{"compound": "HfF4(100)", "system": "ligand transfer F* + BCl3 → Cl* + BFCl2, which hands Cl to a top Hf atom (originally bonded to 6 F), 1.52 nm² cell", "method": "RPBE//r2SCAN+rVV10", "remark": "r2SCAN+rVV10 missed its lab check on barriers; a more strongly bound state lies off this path", "overall energy barrier, desorption included (largest energy rise from any state to any later state) [eV]": 0.68}
{"compound": "fluorinated monoclinic ZrO2(-111), with 18.0 F per nm²", "system": "ligand transfer F* + HCOOH → HCOO* + HF, which hands HCOO to a top Zr atom (originally bonded to 5 F and 3 O), 1.33 nm² cell", "method": "r2SCAN+rVV10", "remark": "this method missed its lab check on barriers; the product has a lower form; the starting site has a lower form; the surface is metastable, as it has a lower form", "overall energy barrier, desorption included (largest energy rise from any state to any later state) [eV]": 1.42}
{"compound": "fluorinated monoclinic HfO2(-111), with 18.3 F per nm²", "system": "ligand transfer F* + Htfac → tfac* + HF (tfac = trifluoroacetylacetonate), which hands tfac to a top Hf atom (originally bonded to 5 F and 3 O), 1.31 nm² cell", "method": "rev-vdW-DF2//r2SCAN+rVV10", "remark": "r2SCAN+rVV10 missed its lab check on barriers; includes a rearrangement after desorption; the barrier may be largely the molecule's release from another site; the starting site has a lower form; the surface is metastable, as it has a lower form", "overall energy barrier, desorption included (largest energy rise from any state to any later state) [eV]": 1.61}
{"compound": "hydroxyl-terminated α-Al2O3(0001), 15.3 bridging OH per nm²", "system": "reaction O-H* + (O)2HfCl2* → (O)3HfCl* + HCl (later ligand exchange; following O-H* + HfCl4 → O-HfCl3* + HCl and then O-H* + O-HfCl3* → (O)2HfCl2* + HCl; the grafted Hf is bonded to two O and one OH of the surface), 1.37 nm² simulation cell", "method": "RPBE//r2SCAN+rVV10", "remark": "r2SCAN+rVV10 missed its lab check on barriers; a lower path may exist; may be largely strain; the path ends above the lowest product, and the step's own rise may be far lower; the saddle may be that of another motion", "overall activation energy, largest rise from any state to a later one, with desorption included [eV]": 1.66}
{"compound": "ScF3(100) surface at its five-coordinated site", "system": "ligand transfer F* + HCOOH → HCOO* + HF, which hands HCOO to a top Sc atom (originally bonded to 5 F), in-plane supercell area: 1.62 nm2", "method": "HSE06-D3(BJ)//r2SCAN+rVV10", "remark": "r2SCAN+rVV10 missed its lab check on barriers; a lower path may exist; the product has a lower form", "overall energy barrier, desorption included (largest energy rise from any state to any later state) [eV]": 1.86}
{"compound": "H-terminated Si(100)-(2×1) (one H per dimer atom)", "system": "etch step (*Si)2(*SiH)Si• + Br2(g) → (*Si)2(*SiH)SiBr + Br(g) (the dangling bond taking Br from Br2), lateral cell size: 1.18 nm²", "method": "rev-vdW-DF2//r2SCAN+rVV10", "remark": "r2SCAN+rVV10 missed its lab check on barriers; no saddle was found; semilocal DFT tends to lower or remove radicals' barriers", "overall activation energy (maximum energy rise from any state to any later state, desorption included) [eV]": 0.71}
{"compound": "clean GaP(110) surface", "system": "etch step *PH2 + *PH → *P + PH3(g) (PH3 forming from PH2 and a neighbouring PH; once the site has reacted with 3 HBr), lateral cell size: 1.25 nm²", "method": "RPBE//r2SCAN+rVV10", "remark": "not checked against measurements; a better way to the gas may need less; the initial surface may have a lower form", "overall activation energy (maximum energy rise from any state to any later state, desorption included) [eV]": 1.83}
{"compound": "N diffusion from a deeper to a shallower site at Si/Ti-terminated Ti5Si3(0001)", "system": "2.1 N/nm², subsurface (≤ 2.15 Å deep) → surface, most stable site of each", "method": "rev-vdW-DF2", "remark": "not checked against measurements", "overall energy barrier without zero-point correction [eV]": 2.20, "ΔZPE‡ [eV]": -0.03, "kinetic prefactor (300 °C) [s⁻¹]": 8.4e+12}
{"compound": "nitrogen in-diffusion at Mo(100)", "system": "most weakly bound atom of a 5.0 atoms/nm² N adlayer (4 per cell), the rest remaining adsorbed, from its most stable subsurface site within 2.15 Å of the surface to its most stable site at a depth of 2.15–4.3 Å", "method": "BEEF-vdW on rescaled rev-vdW-DF2 geometries", "remark": "not checked against measurements", "overall energy barrier without zero-point correction [eV]": 1.67}
{"compound": "AlN(0001), θ(F) = 0.75 ML with respect to top Al", "system": "etch step *AlF2 + *N + HF(g) + H2O(g) → *AlF2-F + *N-H + H2O(g) (HF splitting its H-F bond over AlF2 and N, with H2O as the proton's relay), lateral cell size: 1.00 nm²", "method": "rev-vdW-DF2//r2SCAN+rVV10", "remark": "not checked against measurements; a barrierless path may exist; a higher saddle may lie on the way; a lower path may exist; other bonds change too; the polar slab has an unscreened field; the saddle covers only a later part of the step", "overall activation energy (maximum energy rise from any state to any later state, desorption included) [eV]": 3.69}
{"compound": "(100) facet of LiF", "system": "ligand transfer F* + Al(NMe2)3 → NMe2* + AlF(NMe2)2, which hands NMe2 to a top Li atom (originally bonded to 5 F), in-plane supercell area: 1.18 nm2", "method": "ωB97M-V//r2SCAN+rVV10", "remark": "r2SCAN+rVV10 missed its lab check on barriers; a higher saddle may lie on the way; a lower path may exist; a surface atom is also pulled from its site; the product has a lower form; the saddle may be that of another motion", "overall energy barrier, desorption included (largest energy rise from any state to any later state) [eV]": 4.17}
{"compound": "O penetration into NiSi(010) (Ni/Si termination)", "system": "axes b < a < c, the most weakly bound atom of an adsorbed layer of 5.2 O atoms/nm² (3 per cell), with the others left on the surface, from its most stable site on the surface to that up to 2.15 Å deep", "method": "RPBE on rescaled rev-vdW-DF2 geometries", "remark": "not checked against measurements; a lower route may have been missed", "overall energy barrier without zero-point correction [eV]": 2.35}